r2SCAN + harmonic transition-state theory predicts that an added fluorine atom in amorphous Mo₂C (over-barrier hopping only, averaged over simulation cells) (remark: not checked against measurements; a site's energy may be too low, if the glass itself settled; a most stable site has a host atom moved to another place, and a lower one may have been missed; an unconverged hop may be higher; for H in metallic glasses such barriers are mostly above the measured ones; a learned potential made the glass; may be off by several orders of magnitude) has a log10 of the diffusivity in m²/s (25 °C) of -44.6, a log10 of the diffusivity in m²/s (100 °C) of -37.0 and a log10 of the diffusivity in m²/s (400 °C) of -23.6.
RPBE + harmonic transition-state theory on rescaled r2SCAN geometries and vibrations gives Ar diffusing interstitially in hafnium nitride (HfN) (Fm3̄m) (in its equilibrium configuration Ar kicks out a host N atom and occupies its site) (remark: not checked against measurements; the small cell strains the interstitial, raising its energy; the small cell strains the saddle, raising its energy; one saddle of the network is mostly a move of host atoms, with an assumed prefactor; most of the impurity would be trapped at vacancies, so a measured diffusivity would be lower) a log10 of the diffusivity in m²/s (100 °C) of -33.0, a log10 of the diffusivity in m²/s (400 °C) of -21.3, a log10 of the diffusivity in m²/s (800 °C) of -15.8, an activation energy of diffusion (Arrhenius slope at 400 °C) of 1.95 eV and a log10 of the diffusion prefactor D0 in m²/s (400 °C) of -6.7.
r2SCAN+rVV10 + harmonic transition-state theory on rescaled r2SCAN geometries and vibrations predicts that Br diffusing interstitially in dititanium nitride (Ti₂N) (P4₂/mnm) (along the slowest direction, in the (001) plane) (remark: not checked against measurements; the small cell strains the saddle, raising its energy; one saddle of the network is mostly a move of host atoms, with an assumed prefactor; rough, as the barrier is comparable to kT) has a log10 of the diffusivity in m²/s (100 °C) of -38.9, a log10 of the diffusivity in m²/s (400 °C) of -24.5, a log10 of the diffusivity in m²/s (800 °C) of -17.8, an activation energy of diffusion (Arrhenius slope at 400 °C) of 2.39 eV and a log10 of the diffusion prefactor D0 in m²/s (400 °C) of -6.6.
r2SCAN+rVV10 + harmonic transition-state theory on rescaled r2SCAN geometries and vibrations gives H diffusing interstitially in Nb₄N₃ (I4/mmm) (tunneling neglected, along the fastest diffusion direction, which lies in the (001) plane) (remark: not checked against measurements; a lower path may have been missed) a log10 of the diffusivity in m²/s (100 °C) of -52.1, a log10 of the diffusivity in m²/s (400 °C) of -31.0, a log10 of the diffusivity in m²/s (800 °C) of -21.3, an activation energy of diffusion (Arrhenius slope at 400 °C) of 3.49 eV and a log10 of the diffusion prefactor D0 in m²/s (400 °C) of -4.9.